{"compound": "intermetallic Mg2Cu3Ga", "space_group": "P63/mmc", "system": "substitutional Li on the Ga site (Li_Ga), 1 in 6", "method": "PBEsol", "substitutional energy [eV]": 0.96}
{"compound": "Al6As5Sb", "space_group": "Pmm2", "system": "Si substituting for Al (site 1 of 4), 1 in 12", "method": "PBEsol", "remark": "doubtful", "substitutional energy [eV]": 1.53}
{"compound": "V12Al3Ge (vanadium aluminum germanide)", "space_group": "Pmmm", "system": "substitutional Ga on the Al site (Ga_Al) (site 2 of 2), 1 in 6", "method": "r2SCAN+D3(BJ)-ATM", "substitutional energy [eV]": -0.25}
{"compound": "intermetallic Pd2ZnIn", "space_group": "P4/mmm", "system": "substitutional Si on the In site (Si_In), 1 in 8", "method": "BEEF-vdW", "remark": "doubtful: it includes the strain energy of another functional's geometry", "substitutional energy [eV]": 0.43}
{"compound": "Pb6Se5 (lead selenide)", "space_group": "C2/m", "system": "substitutional Ga on the Pb site (Ga_Pb) (site 2 of 2), 1 in 18", "method": "HSE06", "remark": "doubtful: it includes the strain energy of another functional's geometry", "substitutional energy [eV]": 0.39}
{"compound": "zinc carbodiimide (ZnCN2)", "space_group": "I-42d", "system": "substitutional Hg on the Zn site (Hg_Zn), 1 in 12", "method": "PBEsol", "remark": "doubtful: the cell isn't fully relaxed", "substitutional energy [eV]": 2.24}
{"compound": "CuBi4Te7 (copper bismuth telluride)", "space_group": "P-3m1", "system": "substitutional Ti on the Bi site (Ti_Bi) (site 2 of 2), 1 in 12", "method": "HSE06+D3(BJ)", "substitutional energy [eV]": -1.23}
{"compound": "FeCo5Ga2", "space_group": "I4/mmm", "system": "Li substituting for Ga, 1 in 8", "method": "PBEsol", "substitutional energy [eV]": 0.65}
{"compound": "YFeCo3B (yttrium iron cobalt boride)", "space_group": "P6/mmm", "system": "substitutional O on the B site (O_B), 1 in 6", "method": "PBEsol", "substitutional energy [eV]": 0.21}
{"compound": "intermetallic ZrNi6Al", "space_group": "P4/mmm", "system": "substitutional Zn on the Ni site (Zn_Ni) (next to 4 Al and 8 Ni), 1 in 24", "method": "PET-OMat-S (machine-learned potential)", "substitutional energy [eV]": -0.12}
{"compound": "Zr5BN4", "space_group": "I4/m", "system": "Hf substituting for Zr (next to 1 B and 5 N), 1 in 15", "method": "r2SCAN+D3(BJ)-ATM", "substitutional energy [eV]": 0.01}
{"compound": "B2 PdAl", "space_group": "Pm-3m", "system": "Hf substituting for Pd, 1 in 16", "method": "r2SCAN", "remark": "doubtful", "substitutional energy [eV]": 2.38}
{"compound": "Ba2CuZnO4", "space_group": "P4/mmm", "system": "Al substituting for Cu, 1 in 4", "method": "MACE-MPA-0 (machine-learned potential)", "substitutional energy [eV]": -4.43}
{"compound": "Mg2Zn5O7 (magnesium zinc oxide)", "space_group": "Imm2", "system": "substitutional Cu on the Zn site (Cu_Zn) (site 1 of 3), 1 in 10", "method": "PET-OMat-S (machine-learned potential)", "substitutional energy [eV]": 2.48}
{"compound": "NbS2", "system": "P substituting for S in a sheet, 1 in 24", "method": "LDA", "remark": "doubtful: it includes the strain energy of another functional's geometry", "substitutional energy [eV]": 2.09}
{"compound": "A15 V3Au", "system": "substitutional Ta on the Au site (Ta_Au), 1 in 8", "method": "r2SCAN+SOC", "substitutional energy [eV]": 0.08}
{"compound": "TaW3Se6Te2", "space_group": "P3m1", "system": "substitutional Cl on the Se site (Cl_Se) (site 6 of 6), 1 in 18", "method": "MACE-MPA-0 (machine-learned potential)", "remark": "doubtful: it includes the strain energy of another functional's geometry", "substitutional energy [eV]": 0.43}
{"compound": "intermetallic BaZn5", "space_group": "Cmcm", "system": "substitutional Ga on the Zn site (Ga_Zn) (site 2 of 3), 1 in 20", "method": "r2SCAN+D4", "substitutional energy [eV]": -0.22}
{"compound": "Ti7GaN2 (titanium gallium nitride)", "space_group": "Fm-3m", "system": "substitutional P on the N site (P_N), 1 in 8", "method": "PBEsol", "substitutional energy [eV]": 3.86}
{"compound": "V7Ge (vanadium germanide)", "space_group": "Pm-3", "system": "substitutional Si on the Ge site (Si_Ge), 1 in 4", "method": "r2SCAN+SOC", "remark": "doubtful: it includes the strain energy of another functional's geometry", "substitutional energy [eV]": -0.40}
{"compound": "intermetallic MgHf2Ga9", "space_group": "P4/mmm", "system": "substitutional Ta on the Hf site (Ta_Hf), 1 in 8", "method": "PBEsol", "substitutional energy [eV]": 1.31}
{"compound": "intermetallic HfPd4Al3", "space_group": "R-3m", "system": "substitutional Ta on the Hf site (Ta_Hf), 1 in 4", "method": "PBEsol", "substitutional energy [eV]": 1.36}
{"compound": "lithium indium double tungstate (LiInW2O8)", "space_group": "C2/c", "system": "substitutional Na on the Li site (Na_Li), 1 in 4", "method": "r2SCAN", "substitutional energy [eV]": 0.36}
{"compound": "Cr5BSi3", "space_group": "P63/mcm", "system": "Ti substituting for Cr (8-fold site), 1 in 20", "method": "SevenNet-0 (machine-learned potential)", "substitutional energy [eV]": -0.86}